Calculated properties

PBEsol+DMFT run on NiSn [P63/mmc] finished: max. long-lived d moment (PM state) = 0.050 Bohr magnetons, maximum equal-time d-shell moment = 0.969 Bohr magnetons, quasiparticle mass renormalization = 1.207
PBEsol+DMFT run on Fe2Co2Al7 [C2/m] finished: max. long-lived d moment (PM state) = 0.685 Bohr magnetons, maximum equal-time d-shell moment = 1.791 Bohr magnetons, quasiparticle mass renormalization = 1.741
PBEsol+DMFT run on Mn3FeNi12 [Cmmm] finished: max. long-lived d moment (PM state) = 3.467 Bohr magnetons, maximum equal-time d-shell moment = 3.641 Bohr magnetons
PBEsol+DMFT run on Cr5Ir(110) [P4/mmm], 6.0 Å film finished: max. long-lived d moment (PM state) = 1.246 Bohr magnetons, maximum equal-time d-shell moment = 2.474 Bohr magnetons, quasiparticle mass renormalization = 1.666
PBEsol+DMFT run on MgMnF4(110) [C2/c], 9.2 Å film finished: max. long-lived d moment (PM state) = 4.930 Bohr magnetons, maximum equal-time d-shell moment = 4.936 Bohr magnetons
PBEsol+DMFT run on Ti2Ta2GeSi [P4mm], neutral Ge vacancy, 24-atom cell finished: max. long-lived d moment (PM state) = 0.258 Bohr magnetons, maximum equal-time d-shell moment = 1.662 Bohr magnetons
PBEsol+DMFT run on Ti2TaB6 [P-31m] finished: max. long-lived d moment (PM state) = 0.030 Bohr magnetons, maximum equal-time d-shell moment = 1.555 Bohr magnetons
PBEsol+DMFT run on TaFePt2(100) [I4/mmm], 5.7 Å film finished: max. long-lived d moment (PM state) = 2.690 Bohr magnetons, maximum equal-time d-shell moment = 2.834 Bohr magnetons
PBEsol+DMFT run on fergusonite LuNbO4 [C2/c], Pd substituting for Lu, 1 in 4 finished: max. long-lived d moment (PM state) = 0.779 Bohr magnetons, maximum equal-time d-shell moment = 1.199 Bohr magnetons
PBEsol+DMFT run on Mn2Zn5, (001) thin film, about 10 Å thick ({11-23} on the underlying hexagonal axes), with Cr for the outermost Mn finished: max. long-lived d moment (PM state) = 4.482 Bohr magnetons, maximum equal-time d-shell moment = 4.540 Bohr magnetons
PBEsol+DMFT run on NbCr2Se5S [Cm] finished: max. long-lived d moment (PM state) = 2.917 Bohr magnetons, maximum equal-time d-shell moment = 3.212 Bohr magnetons
PBEsol+DMFT run on Mo3WSe6S2 [Cm] finished: max. long-lived d moment (PM state) = 0.033 Bohr magnetons, maximum equal-time d-shell moment = 1.749 Bohr magnetons